Calculated properties

When LiCuH₂ [P4/mmm, no. 123] is calculated with DFT-PBE, the formation energy is -0.1 eV/atom.

We ran DFT (LDA) on a nanosheet of Ge₄P₂BrCl and found that its mean electron effective mass is 0.46 m_e.